DFT-r2SCAN predicts that delafossite AgInO2 in R-3m (+2.4% shear strain between [11-20] and [0001]) has an effective mass of electrons of 0.31 m₀.
HSE06+D3 predicts that ICl3 (iodine trichloride) in P-1, #2 has an effective mass of electrons of 0.71 m₀.
LMBJ predicts that BaSbAsO6 in P312, #149 has an effective mass of electrons of 0.65 m₀.
DFT-r2SCAN gives SnK2As2 in Ibam, #72 (remark: doubtful) an effective mass of electrons of 0.19 m₀.
HISS gives CsMnBr3 in P63/mmc (remark: not the ground state) an effective mass of electrons of 0.99 m₀.
DFT-HSE06 predicts that SbIn3S4Te2 in Cm has an effective mass of electrons of 0.79 m₀.
OFR2 predicts that La2SrTe2F4 in I4/mmm, #139 has an effective mass of electrons of 0.47 m₀.
HSE06+D3 gives CClN in I4mm (at 1.5 GPa) (remark: doubtful: two programs disagree under rVV10) an effective mass of electrons of 1.10 m₀.
vdW-DF2 predicts that ZnMg3STeSe2 in Amm2, #38 has an effective mass of electrons of 0.16 m₀.
DFT-PBEsol gives Ga2MgGeN4 in Pmm2, #25 an effective mass of electrons of 0.18 m₀.
optPBE-vdW predicts that BiSbO4 (bismuth antimonate) in Cmmm, #65 has an effective mass of electrons of 0.38 m₀.
rVV10 gives C11H7N in P2_1, #4 (ε_biax = +2.25% in the (001) plane) an effective mass of electrons of 3.22 m₀.
MGGAC predicts that AgH2OCl in Pmma, #51 (ε_biax = +2% in the (001) plane) has an effective mass of electrons of 0.40 m₀.
DFT-r2SCAN predicts that Li2O in Pnma has an effective mass of electrons of 0.83 m₀.
DFT-r2SCAN predicts that AlSn2TaO6 in Fm-3m (on the lattice of ScSn2TaO6) has an effective mass of electrons of 0.28 m₀.
PBEsol+D3(BJ) predicts that BSb (boron antimonide) in P4_2/mnm, #136 has an effective mass of electrons of 0.35 m₀.
rVV10 gives C9Cl5N in P-1, #2 an effective mass of electrons of 1.43 m₀.
rSCAN predicts that AlGaIn6N8 in P3m1, #156 has an effective mass of electrons of 0.08 m₀.
DFT (LDA) gives CS2 (carbon disulfide) in Cmce, #64 (pressurized to 1.5 GPa) an effective mass of electrons of 0.49 m₀.
DFT-r2SCAN gives Zn6MgS6Se in R3m, #160 (pressurized to 1 GPa) an effective mass of electrons of 0.20 m₀.
DFT-r2SCAN predicts that In2Bi2BaO7 in R32, #155 has an effective mass of electrons of 1.19 m₀.
DFT-r2SCAN predicts that PtLa4O8 in Cmmm, #65 (pressurized to 6 GPa) has an effective mass of electrons of 0.57 m₀.
DFT-PBEsol gives monoclinic yttrium oxide in C2/m, #12 (ε_biax = +4.5% in the (010) plane) an effective mass of electrons of 1.05 m₀.
r²SCAN+D3(BJ) predicts that C7H5NO5 in P-1, #2 (ε_biax = -1.6% in the (100) plane) (remark: doubtful) has an effective mass of electrons of 3.34 m₀.